Computed values

Ga<sub>2</sub>Pd<sub>3</sub>Ba<sub>2</sub> (C2/m) by r2SCAN => bare plasma frequency ω<sub>pl</sub> 3.04 eV, √⟨v_F²⟩ 3.74 ×10⁵ m/s, figure of merit ρ<sub>0λ</sub> 22.7 ×10⁻¹⁶ Ω m², minimum plasma energy ħω_p 1.87 eV, ħω_p (max) 3.86 eV, ρ<sub>0λ</sub> along the best axis 16.5 ×10⁻¹⁶ Ω m²